DFT results

Formula; System; Theory; Remark; log₁₀(k_TST/s⁻¹) per bond (80 °C, [etchant] = 1 M)
the aqueous cleavage of the B-N bond of B(NH2)2-NHB(NH2)2 (a cluster model of boron nitride) by HF2⁻; 3 further explicit waters, etchant at 1 mol/L, associative path; PBE0-D3(BJ)/SMD//B3LYP-D4; "this method missed its lab check; the change with temperature is unreliable"; 1.8